We ran rev-vdW-DF2 on the reaction MoH2(NH3)Cp2* → MoH(NH3)Cp2* + H* on Mo/N-terminated β-Mo2N(001) (remark: the barrier may be far too high, as the path may not begin at the reactant's lowest pose) and found that its molybdenum-hydrogen distance in the activated complex (bond being broken) is 3.27 angstrom, its modulus of the imaginary harmonic frequency of the transition structure on a rigid slab is 300 cm^-1, its q_Bader(ads) at the TS is -1.71 e and its zero-point energy correction to the forward activation energy is -0.02 eV.